First-principles data

## SiIOC(CH3)(CHC(CH3)(O))* → acac* + SiI* on Co/Si-terminated CoSi2(110), acac: acetylacetonate
optB88-vdW//rev-vdW-DF2 results
remark: not checked against measurements
ΔEr (each adsorbed species calculated separately): -0.15 eV

## an extra Ag atom in amorphous LaAlO3, Fermi level at mid-gap
r2SCAN+rVV10 on r2SCAN geometries results
remark: not checked against measurements; a learned potential made the glass
stable charge state q: 1 e

## hexagonal NbB2 [P6/mmm], migration of the Al interstitial
HSE06 on r2SCAN geometries results
remark: not checked against measurements; a hybrid on so coarse a k-mesh is unreliable in a metal
migration barrier within the (001) plane: 3.46 eV

## a-ZrO2/a-Al2O3 stack, Zr atom (bonded to 6 O at 2.08 to 2.22 Å and 1 H at 2.15 Å; bonded to the added H; 4.8 Å into the amorphous ZrO2 from the interface) at interstitial H (charge -1; 4.0 Å into the amorphous ZrO2 from the interface) in a stack
r2SCAN ΔSCF on HSE06 geometries results
remark: atoms' shifts narrowly missed their lab check; one small model of the interface; includes a wider rearrangement of the stack
zirconium 3d binding energy minus its average over the interior of the amorphous ZrO2 lacking the defect: -0.21 eV

## cubic AlSb [F-43m], PKA on the Al sublattice, 4 Sb nearest neighbours, 144-atom supercell at 0 K, initial velocity ~3° from [-1-1-1] and 68° from the vector to one of those neighbours, aimed to miss the Sb atom 4.6 Å ahead by 2.3 Å
r2SCAN molecular dynamics results
max. PKA displacement (E_PKA = 6.31 eV): 3.97 Å
max. PKA displacement (E_PKA = 6.91 eV): 5.55 Å
max. PKA displacement (E_PKA = 7.57 eV): 5.72 Å
max. PKA displacement (E_PKA = 8.29 eV): 5.83 Å
max. PKA displacement (E_PKA = 9.95 eV): 5.99 Å
max. PKA displacement (E_PKA = 11.9 eV): 6.12 Å

## GaAs(001)-β2(2×4), clean, reaction H2O(g) → OH* + H* (dissociative adsorption; OH goes to the Ga atom and H to the As atom) at a threefold atom at the trench's edge and the dimer atom that it bears (bare Ga and bare As), 2.55 nm² simulation cell
r2SCAN+rVV10 results
O-Ga internuclear distance across the new bond in the optimized product structure: 1.80 Å
H-As internuclear distance across the new bond in the optimized product structure: 1.51 Å

## the reaction MoO2Cl2* → MoO2Cl* + Cl* on Mo(321) precovered with 5.4 Al per nm², 1.11 nm² cell
rev-vdW-DF2 results
remark: this method missed its lab check on clean surfaces' barriers; it may split as it lands
Ea from the adsorbed reactant: 0.54 eV

## hexagonal GaN, Ir interstitial, charge 0, spin 1/2, about Cs symmetry, nucleus: Ir with 3 N at 1.99 to 2.44 Å and 5 Ga at 2.21 to 2.58 Å, part of the defect and with the most spin
DD-PBE0 on HSE06 geometries results
remark: transition-metal guests' couplings missed their lab check; the orbital term is left out, and may be large; the isotropic part lacks core polarization
anisotropic ¹⁹³Ir hyperfine constant b (A∥ = a + 2b): -17.1 MHz

## periodic bulk crystal of LaF3 [P-3c1], etch reaction LaF3(s) + 2 Hacnac(g) → LaF(acnac)2(g) + 2 HF(g) (acnac = 4-iminopent-2-en-2-olate)
HSE06-D3(BJ)//r2SCAN+rVV10 results
remark: only r2SCAN+rVV10 has a lab check's verdict
total reaction energy per atom removed: 4.44 eV

## zinc-blende GaP [F-43m], vacancy of Ga, net spin 2 μB at charge -1 and 1 μB at charge -2
hybrid DFT (HSE06) results
remark: such values missed their lab check
photoluminescence linewidth at 0 K for recombination of a valence-band hole with the defect in charge state -2: 0.12 eV

## amorphous Ga-Zn oxide (Ga:Zn = 1:1), O atom (bonded to 2 Ga and 1 Zn; 3.19 Å from the defect) at interstitial H (charge +1; as a hydroxyl; nearest metals Ga at 2.4 Å, Ga at 2.5 Å, Ga at 2.6 Å, Zn at 2.9 Å and Zn at 3.1 Å)
DFT (r2SCAN) results
remark: not checked against measurements; a learned potential made the glass; includes a lasting rearrangement of the glass; without the cell's charged background, about 0.2 eV higher per unit of positive charge; with the core hole its sign may differ
initial-state ΔBE(O 1s) vs. the O mean in the defect-free film: 0.12 eV
initial-state chemical shift of the O 1s XPS binding energy from the same atom's defect-free value: -0.05 eV

## InN(0001) with co-adsorbed H on surrounding sites, reaction H2O(g) + Cl* → OH* + HCl(g) (exchange with a surface group; the molecule's H atom bonds to the surface group's Cl atom, and the rest of the molecule stays on the surface) at a surface In atom, H on 3 of every 4 surface atoms, including a neighbouring In, 1.30 nm² slab cell
r2SCAN+rVV10 results
remark: not checked against measurements
adsorption energy before reaction (negative if bound): -1.41 eV
energy change on going from the separated reactants to the separated products: 0.64 eV

## the reaction SiH2I2* → SiHI2* + H* on Si-terminated TaSi2(10-12) precovered with 7.9 Br per nm², 1.53 nm² cell
harmonic transition-state theory on optB88-vdW//rev-vdW-DF2 results
remark: the same calculation in rev-vdW-DF2 missed its lab check on clean surfaces' barriers; the surface itself rearranges; an adsorbed state may be short-lived; it may split as it lands; the layer has a lower arrangement that the search missed; the layer rearranges into a higher form than its reference, and a lower one may exist; may include a further rebuilding of the surface; the barrier may be far too high, as the top wasn't joined to the reactant; no saddle, as the path falls straight to the products
decadic logarithm of the forward rate coefficient in s⁻¹ at 200 °C: -12.3
decadic logarithm of the forward rate coefficient in s⁻¹ at 300 °C: -8.0
decadic logarithm of the forward rate coefficient in s⁻¹ at 400 °C: -5.0

## 3C-SiC (space group F-43m) doped with 3.0×10²¹ cm⁻³ Se occupying 6.25% of the C sites, periodic dopants in the neutral charge state, lattice vectors of the r2SCAN-relaxed undoped host, spin-orbit effects omitted
LAK on r2SCAN geometries results
remark: the same calculation in HSE06 missed its lab check; the Fermi level is uncertain
Fermi level with the valence band maximum set to zero: 2.867 eV

## amorphous In-Ga oxide (In:Ga = 1:1), O atom (bonded to 2 In and 1 Ga; 3.10 Å from the defect) at an O vacancy holding two H (charge 0; as two H on metals; the missing O was bonded to 3 Ga; nearest metals Ga at 1.6 Å, Ga at 2.1 Å, Ga at 2.4 Å, In at 3.3 Å and Ga at 3.4 Å)
LAK on r2SCAN geometries results
remark: such values missed their lab check; a learned potential made the glass; includes a lasting rearrangement of the glass
nuclear quadrupole coupling constant C_Q of ¹⁷O: 4.78 MHz

## baddeleyite (ZrO2), Cl–Sc complex (Cl_O–Sc_Zr), charge -1, spin 1/2, on the O site with 3 Zr at a mean 2.09 Å, about C1 symmetry, nucleus: Zr with 7 O at 2.05 to 2.30 Å, 3.29 Å from the atom with the most spin
PBEsol on HSE06 geometries results
local spin population from Voronoi analysis: 0.034 electrons

## non-crystalline In–Ga–Zn oxide with [In]:[Ga]:[Zn] = 1:3:6, O atom (neighbours Ga at 1.86 Å (which has 4 O), Ga at 1.90 Å (4 O), Zn at 2.05 Å (4 O), Zn at 2.10 Å (4 O)), pristine, quenched model 8, 1 eV broadening, energies calibrated against the measured ZnO peak
r2SCAN with half a core hole results
remark: such values missed their lab check; a learned potential made the glass
O K-edge XANES onset energy at σ = 0.25 Mb: 533.55 eV
O K-edge XAS intensity-weighted average energy (IWAE, 528–548 eV): 539.04 eV
O K-edge absorption peak energy (single peak): 537.9 eV

## α-cristobalite SiO2(101) with 4.9 single silanols per nm², band of the Hf-O stretch of OH bonded to Hf (the highest in wavenumber of 3 such; one mode per cell) at the reacting site before the step Hf-O-H* + AlMe3 → Hf-O-AlMe2* + CH4 (earlier: HfCl4 binds at O-H and loses Cl as HCl, then H2O replaces the grafted group's Cl with OH, releasing HCl (three times)), 1.6 nm² cell
r2SCAN+rVV10 results
avg. bond length (stretching bonds): 1.917 Å
interatomic force constant along the bond axis, from the Cartesian Hessian: 25.1 eV/Å²

## non-crystalline In–Ga–Zn oxide with [In]:[Ga]:[Zn] = 1:1:4, O atom (bonded to 1 In and 3 Zn; 2.68 Å from the defect) at an O vacancy with one H 3.6 Å away (charge -1; as H on metal; the missing O was bonded to 2 In and 2 Zn; the metals nearest to the vacant site are In at 1.8 Å, In at 2.1 Å, Zn at 2.3 Å, Zn at 2.4 Å and In at 3.5 Å)
DFT (r2SCAN) results
remark: such values missed their lab check; a learned potential made the glass; it may ionize in a larger cell; metals trap two of the electrons, and in HSE06 such forms are almost never as stable as charge +1
nuclear quadrupole coupling constant C_Q of ¹⁷O: 1.69 MHz
EFG asymmetry parameter η: 0.18

## LiF(100), ligand transfer F* + ZrCl4 → Cl* + ZrFCl3, which hands Cl to a top Li atom (originally bonded to 5 F), 1.18 nm² cell
RPBE//r2SCAN+rVV10 results
remark: not checked against measurements
energy of the most stable bound state found, relative to the separated reactants: 0.23 eV
energy of the separated products relative to the most strongly bound state found: -0.03 eV

## Bi_4 adsorbed on pristine β-Mo2N(001), most stable three-dimensional or standing geometry
DFT-PBEsol results
remark: the heaped form may be barely stable, or a saddle
minimum Bi–Bi distance within the cluster: 2.75 Å
shortest distance to a surface Mo atom: 2.89 Å
qB(cluster): -0.47 e
Hirshfeld-partitioned net spin moment on the supported cluster: 0.0 μ_B
cluster–support adhesion energy, E_adh (gas-phase cluster fixed in the adsorbed geometry as reference, positive for binding): 6.85 eV

## orthorhombic MoN [Pnma], Re diffusion by exchange with a vacancy, replacing molybdenum, paired with a molybdenum vacancy, with b < c < a
optB86b-vdW on r2SCAN geometries results
remark: not checked against measurements; the perfect host can distort, which makes this less sure
solute–vacancy binding energy (positive = attractive): 0.26 eV

## tungstenite (WS2) [P63/mmc], Cl–H complex (Cl_S–H_i), 2H polytype, at the measured lattice, charge 0, Cs symmetry, local vibrational mode: the highest of 6, mainly a stretch of W-H
DFT (r2SCAN) results
kinetic energy distribution (KED) fraction for the H atom in the defect: 0.99
angle between the c axis and the displacement of the defect H atom: 43 degrees

## bare (100) surface of TiC, ordered monolayer of the thiol C12H26S (R-SH → RS* + ½ H2, R = dodecyl), 1-molecule cell, 3.57 molecules/nm²
r2SCAN+rVV10 on rev-vdW-DF2 geometries results
remark: this kind of calculation missed its lab check; such changes were mostly too negative
work function shift ΔΦ on coating: -1.88 eV